At the r²SCAN + SOC level, electrons as charge carriers in ordered Mg₀.₂Hg₀.₄Cd₀.₄Se in I-4m2 (remark: The undoped crystal's own electrons and holes change the coefficient by 10 μV/K or more up to 10¹⁸ per cm³ at 900 K, and the second set's often at heavier doping and lower temperature too. Those values hang on the gap, and on giving electrons and holes the same relaxation time. r2SCAN usually makes a gap too narrow. HSE06 gives these bands a gap of 0.86 eV) shows a thermopower S with 1e+18 carriers/cm³ at 300 K of -177 μV K⁻¹ and a thermopower S with 1e+19 carriers/cm³ at 300 K of -59 μV K⁻¹. At the DFT (r2SCAN) level, TaCu₃TeS₃ in R3m shows a stiffness coefficient c11 of 72.9 GPa, a stiffness coefficient c12 of 20.4 GPa, a stiffness coefficient c13 of 29.5 GPa, a stiffness coefficient c33 of 73.9 GPa, a stiffness coefficient c44 of 33.3 GPa and a stiffness coefficient c14 of 4.8 GPa.